DFT results

Calculations on AlInGa2S4Se2 in P1, triclinic with DFT-LDA (remark: doubtful: it includes the strain energy of another functional's geometry) yield an energy of mixing from InGaS2Se and AlGaS2Se in the Cm structure of -2.017 meV/atom.